Simulation summary

Calculations on the silicon-nitrogen pair (Si_{Ga}–N_{i}) in wurtzite GaN (charge +1, spin 1/2, about Cs symmetry, nucleus: Ga with 4 N at 1.91 to 1.94 Å, 2.6 Å from the atom with the most spin) with r2SCAN on HSE06 geometries yield a ⁶⁹Ga quadrupole coupling constant of 32.7 MHz and an integrated spin magnetization in the atom's Voronoi volume of 0.024 electrons.

With HSE, we obtain for Al on Ga's site next to Mg on Ga's site in β-Ga2O3 [C2/m] (charge 0, spin 1/2, on the Ga site with 6 O at a mean 2.00 Å and the Ga site with 6 O at a mean 2.00 Å, about C1 symmetry, nucleus: Ga with 4 O at 1.81 to 1.86 Å, 3.23 Å from the atom with the most spin) a ⁶⁹Ga quadrupole coupling constant of 17.3 MHz, an EFG asymmetry (Vxx − Vyy)/Vzz of 0.25, an integrated spin magnetization in the atom's Voronoi volume of -0.002 electrons and a spin-up minus spin-down p occupation in the atom's PAW sphere of -0.001 electrons.